Simulation summary

| compound | symmetry | case | method | remark | result | experiment |
|---|---|---|---|---|---|---|
| IrPd | P4/mmm, tetragonal | - | PW91 | doubtful: it includes the strain energy of another functional's geometry | ΔE_mix vs. Fm-3m Pd and Fm-3m Ir 179.0 meV per atom | - |
| Co6TaTi | P-6m2, hexagonal | - | EAM (force field) | without LO-TO splitting | highest Γ-point phonon frequency 330 cm⁻¹ | - |
| rock-salt MgSe | Fm-3m | - | PBEsol | - | a 5.444 angstrom; ρ 4.251 g/cm^3; mean nearest-neighbour distance 2.722 angstrom | a = 5.45 Å (rock-salt, 298 K), density 4.21 g/cm³ (rock salt) |
| fcc calcium metal | Fm-3m, cubic | [001], [110] shear strain component = +1.5% | PET-OMat-S (machine-learned potential) | - | strain-induced change in total energy 0.414 meV per atom; shearing stress (τ) 0.209 GPa | - |
| V2C (vanadium hemicarbide) | P-3m1, trigonal | - | PBEsol | doubtful | direction-averaged Drude plasma frequency 2.391 eV; Drude ħω_p (ab-plane component) 2.384 eV; bare c-axis plasma frequency ωp,c 2.407 eV; ρ × λ (directional average) 24.95 10⁻¹⁶ Ω m²; out-of-plane (c-axis) ρλ product 23.91 10⁻¹⁶ Ω m² | - |
| OsZr | Pm-3m, cubic | - | PET-MAD-S 1.6 (machine-learned potential) | - | Voigt–Reuss–Hill shear modulus 75.07 GPa; VRH-averaged elastic modulus E 196.8 GPa; elastic tensor component C11 327.0 GPa; elastic tensor component C12 96.94 GPa; elastic tensor component C44 56.03 GPa; Poisson's ratio νH in the Hill approximation 0.311 | - |
| CdSSeZn | R3m, rhombohedral | - | PBEsol | - | B0 63 GPa | - |
| BInN2 | P-4m2, tetragonal | biaxial ε∥ = +1%, (110) plane | SevenNet-0 (machine-learned potential) | - | cell volume per atom 10.4 Å3/atom | - |
| BaCu2Se2 | I4/mmm | -1.5% biaxial strain in the (001) plane, other dimensions held | MACE-MPA-0 (machine-learned potential) | - | strain-induced change in total energy 3.515 meV per atom; average in-plane normal stress (+ tensile, − compressive) -1.753 GPa | - |
| OsO2 | P42/mnm | - | PET-OMAD-S (machine-learned potential) | - | Voigt–Reuss–Hill shear modulus 83.11 GPa; VRH-averaged elastic modulus E 227.5 GPa; elastic tensor component C11 307.9 GPa; elastic tensor component C12 280.4 GPa; elastic tensor component C13 217.8 GPa; elastic tensor component C33 618.5 GPa | - |
| alpha-Ti | P63/mmc | - | PBEsol | - | mean density of states in a window of roughly ±0.2 eV centred on EF 1.065 states/eV per atom; average vF 2.757 10⁵ m/s; Voigt–Reuss–Hill shear modulus 44.88 GPa; VRH-averaged elastic modulus E 119.6 GPa; elastic tensor component C11 178.4 GPa; elastic tensor component C12 92.98 GPa | shear modulus 44.8 GPa (99.0% Ti), Young's modulus 110 GPa (approximate), C11 160 GPa (single crystal), C12 90 GPa (α (hcp), single crystal, 298 K) |
| AlAs3Ga2 | I-4m2, tetragonal | +0.75% uniaxial deformation along [100] | r²SCAN | - | electron effective mass 0.08 m_e | - |
| In2PSb | P-4m2 | - | PBEsol | - | B0 53 GPa | - |
| AlGaSb2 | P-4m2, tetragonal | - | PBE+D3 | doubtful | electron effective mass 0.04 m_e | - |
| CsCl-type CsBr | Pm-3m | - | PBEsol | - | a 4.247 angstrom; ρ 4.614 g/cm^3; mean nearest-neighbour distance 3.678 angstrom; shortest center-to-vertex distance in the Br coordination polyhedron 3.678 angstrom; first-shell Br bond distance (max.) 3.678 angstrom | a = 4.287 Å (single crystal), density 4.4 g/cm³ (CsCl type) |
| AsGaPSc | P3m1, trigonal | - | PBEsol | - | calculated smallest valence-to-conduction band gap at the same k-point 0.988 eV | - |